According to PBE, orthorhombic LiInSe2 (010) (12.8 Å thick film) has a surface energy of 0.3 J/m².